First-principles data

Calculations on Fe_5 on monolayer h-BN (prior to any reaction with the substrate) with PBEsol (remark: the same calculation in r2SCAN+rVV10 missed its lab check) yield a heaped or upright minus flat-lying energy difference of -0.89 eV.
With rev-vdW-DF2, we obtain for the band of the Ga-O stretch of OH bonded to Ga and In (one mode per cell) at the reacting site before the step O-GaMe2* + H2O → O-GaMe(OH)* + CH4 (earlier: GaMe3 binds at O-H and loses Me as CH4) on OH-terminated amorphous InGaZnO₄ (6.9 OH nm⁻²) (1.2 nm² per periodic cell) (remark: such values missed their lab check in r2SCAN+rVV10; one small patch, and a learned potential made the glass; less sure, as it couples to atoms that were held) an ω_harm of 522 1/cm.
With r2SCAN, we obtain for interstitial S diffusion in orthorhombic titanium disilicide [Cmcm] ((010)-plane migration, highest saddle, S onto a Si site with Si pushed out, S neighbouring 3 Si and 1 Ti, Si displaced from lattice positions) a shortest S-Si interatomic distance of 2.06 Å, a shortest S-Ti interatomic distance of 2.21 Å, a S offset from the closest perfect-lattice Si position (a vacancy) of 1.32 Å and a jump length λ of the sulfur atom of 2.57 Å.
With r2SCAN on HSE06 geometries, we obtain for the Nb-Ca pair (Nb(Hf)–Ca(Hf)) in monoclinic hafnium oxide [P2₁/c] (charge -2, spin 1/2, about C1 symmetry, nucleus: O with 1 Nb at 2.03 Å and 2 Hf at 2.06 to 2.11 Å, 2.03 Å from the atom with the most spin) (remark: in a test radical the isotropic part was over 25% off the all-electron value) a Fermi contact hyperfine coupling a_iso of ¹⁷O of -0.77 MHz and an anisotropic part b of the ¹⁷O hyperfine interaction (A∥ = a_iso + 2b) of -3.53 MHz.
Calculations on scission of surface-bound Al(CH₃)₃ into surface-bound Al(CH₃)₂ and CH₃ on Mo(110) predosed with Cl to 5.3 atoms/nm² (slab cell with a surface area of 1.12 nm²) with r2SCAN+rVV10//rev-vdW-DF2 (remark: the same calculation in rev-vdW-DF2 missed its lab check on clean surfaces' barriers; an adsorbed state may be short-lived; the layer rearranges into a higher form than its reference, and a lower one may exist) yield an activation energy (Ea) relative to the adsorbed reactant state of 0.32 eV.
Calculations on cleavage on the (110) plane of V [Im-3m] with r2SCAN (remark: this method missed its lab check; r2SCAN probably overstates the clean faces' magnetism; leaves out plastic flow and lattice trapping) yield an ideally brittle (Griffith) mode I toughness, minimised over crack front orientation of 0.65 MPa m^0.5 and a highest mode-I Griffith critical stress intensity KG among all crack-front directions of 0.72 MPa m^0.5.
With HSE06, we obtain for Sn on Ga's site next to a vacancy of O in beta-Ga2O3 [C2/m] (on the Ga site with 4 O neighbours at a mean 1.84 Å and the O site with 3 Ga neighbours at a mean 1.91 Å, net spin 1 μB at charge +2 and 0 μB at charge +1, in a metastable form at charge +2) (remark: one charge is never the lowest (negative U); the pair isn't bound at some charges; such values missed their lab check) a Franck–Condon shift dFC in charge state +2, from the geometry of charge state +1 of 0.94 eV, an electron–phonon coupling strength (Huang–Rhys factor) in charge state +2, from the geometry of charge state +1 of 32, a ħΩ (charge +2, +2/+1 configuration coordinate) of 23 meV, a Franck–Condon shift dFC in charge state +1, from the geometry of charge state +2 of 1.04 eV, an electron–phonon coupling strength (Huang–Rhys factor) in charge state +1, from the geometry of charge state +2 of 33 and a ħΩ (charge +1, +2/+1 configuration coordinate) of 25 meV.
With r2SCAN on r2SCAN+rVV10 geometries, we obtain for a surface Si atom (bonded to 3 O and F, and to O of the adsorbate; 1.3 Å below the adsorbate-free surface's top heavy atom) beside intact adsorbed Hf(MeCp)2Me(OMe) on amorphous SiO₂ with 4.1 F atoms/nm² (0.69 nm⁻² coverage) (remark: one small patch, and a learned potential made the glass; the surface is metastable, as it has a lower form; partly dissociated, with a bond stretched by over 18%) a ground-state QTAIM charge of Si of 3.26 e and a final-state partial charge on Si from Bader analysis, including the charge of the core hole of 3.48 e.
With LC-ωPBE-D3(BJ)/SMD//B3LYP-D4, we obtain for the breaking of the Si-O bond in a cluster model of SiO₂, SiF₃-OSiH₃, on reaction with F⁻ in the aqueous phase (3 added explicit waters, c(etchant) = 1 mol/L, associative path instead of the lowest path located) (remark: this method missed its lab check; rough, as a constrained structure stands in for a saddle) an activation free energy at 25 °C (largest rise from the reactants or any earlier minimum) of 39.1 kJ mol⁻¹.
With B3LYP-D4/C-PCM, we obtain for the second transition state in the aqueous cleavage of the Si-Si bond of Si(SiH3)3-SiH3 (a cluster model of silicon) by OH⁻ with N(CH3)4⁺ (3 further explicit waters, etchant at 1 mol/L, its parts already together, associative path; at this point: Si-Si breaks) a Si(central)–Si(leaving) bond length of 2.740 Å and a magnitude of the unstable-mode frequency of 81 1/cm.
With r2SCAN, we obtain for the recoil ejection of Al(NH2) from the surface of AlN(10-10) with one NH₂ on each top Al and one H on each top N (COM kick to Al(NH₂) along the outward normal, 3 Al-N bonds to slab, group's Al at depth 2.49 Å from topmost atom, A_cell = 0.93 nm², T = 0 K) (remark: not checked against measurements) an unrelaxed removal energy of neutral Al(NH₂) (all atoms fixed) of 9.64 eV.
Calculations on an O3≡Si• dangling bond near the SiO₂/Si(110) interface (4.3 Å into the amorphous SiO2 from interface 2, total charge 0, reaction: Si-H + H2O → Si-OH + H2) with HISS + transition-state theory with a kT/h prefactor (remark: one path at one site in one model; may include a change elsewhere in the stack; the reactants have a lower arrangement; not checked against measurements) yield a lg(kf/s⁻¹), ZPE-corrected, at 125 °C of 2.1 and a lg(kf/s⁻¹), ZPE-corrected, at 400 °C of 6.8.
Calculations on a free-standing Hf₀.₅Zr₀.₅O₂ slab (parent phase: non-polar orthorhombic Pbcn, orientation: (011), cation layers: 8) (hkl relative to a 4.9 Å × 5.7 Å × 5.2 Å cell, alternating Hf and Zr cation planes, each surface covered with 2 H₂O per 38 Å² cell) with PBEsol on r2SCAN+rVV10 geometries (remark: not checked against measurements) yield an energy of the parent bulk crystal relative to the bulk monoclinic (P21/c) phase of 146.2 meV per cation.
Calculations on a surface Rh atom (bonded to 9 Rh, and to C of the adsorbate; 0.1 Å above the adsorbate-free surface's top heavy atom; one of 3 alike) beside the adsorbed product of the step NMe2* → NMe* + CH3* (earlier: NMe2 is adsorbed alone) on bare (111)-oriented rhodium surface (1.01 nm⁻² coverage) with r2SCAN ΔSCF on r2SCAN+rVV10 geometries (remark: its lab check passed, but had no case like this; the product may have lower forms) yield a Rh 3d5/2 BE (vs. EF, one-point calibration to experiment) of 306.96 eV, a XPS chemical shift of Rh 3d5/2 from the substrate component of -0.25 eV, a Rh 3d5/2 XPS shift due to initial-state effects, measured from the substrate's own peak of -0.32 eV and a final-state component of the Rh 3d5/2 CLS (referenced to the substrate line) of 0.07 eV.
Calculations on chlorine diffusion in bulk face-centered cubic copper with r2SCAN (remark: this method missed its lab check) yield an activation energy for diffusion (including any defect formation energy) of 1.44 eV.
With RPBE//rev-vdW-DF2, we obtain for the reaction HN(CH3)2* → N(CH3)2* + H* on Co/Si-terminated CoSi2(110) (remark: not checked against measurements) a reaction energy with each species adsorbed separately of 0.11 eV.